Calculations on the Mo adatom on Si-terminated C11b MoSi2(112) (top atoms shifted to the lowest form found in the cut's own cell) with r²SCAN (remark: not checked against measurements; a lower path may exist; may depend on the cell's size; uses lower magnetic states in which it wasn't relaxed; this form of the face wouldn't be stable in equilibrium) yield a Vineyard attempt frequency (along [11-1]) of 46 THz and a magnitude of the saddle's imaginary frequency (along [11-1]) of 3.6 THz.
With r²SCAN, we obtain for the Si vacancy in the terminating Si layer of C11b WSi₂(101) (unreconstructed surface, lowest-energy termination) (remark: not checked against measurements; this ideal face wouldn't be stable in equilibrium) a Vineyard attempt frequency (along [010]) of 32 THz and a magnitude of the saddle's imaginary frequency (along [010]) of 4.5 THz.